First-principles data

compound & symmetry & method & result \\
\hline
SrRhPdGa$_{2}$ & I$\bar{4}$m2 & r²SCAN & bare conduction-electron plasma energy E$_{p}$ 4.49 eV; minimum Drude plasma frequency over polarization directions 3.96 eV; lowest plasmon frequency 12.28 eV; −Re(ε)/Im(ε) at a wavelength of 633 nm 0.44; solar absorptance of an opaque sample 39 %; daylight transmittance of a 10 nm film 31 % \\
Mg$_{2}$In$_{9}$Ga & P4/mmm & r²SCAN & bare conduction-electron plasma energy E$_{p}$ 7.79 eV; minimum Drude plasma frequency over polarization directions 7.47 eV; lowest plasmon frequency 11.40 eV; −Re(ε)/Im(ε) at a wavelength of 633 nm 3.0; solar absorptance of an opaque sample 9 %; daylight transmittance of a 10 nm film 14 % \\
Zr$_{10}$Ga$_{6}$C & P$\bar{3}$1m & r²SCAN & bare conduction-electron plasma energy E$_{p}$ 2.36 eV; minimum Drude plasma frequency over polarization directions 1.72 eV; lowest plasmon frequency 16.93 eV; solar absorptance of an opaque sample 47 %; daylight transmittance of a 10 nm film 29 %; spectral extent of optical hyperbolicity 0.00 eV \\
Sr$_{2}$YS$_{3}$ & P$\bar{3}$m1 & r²SCAN & bare conduction-electron plasma energy E$_{p}$ 3.20 eV; minimum Drude plasma frequency over polarization directions 1.50 eV; lowest plasmon frequency 1.83 eV; interband transition threshold 0.83 eV; width of the transparent region above the plasmon frequency 2.04 eV; solar absorptance of an opaque sample 61 % \\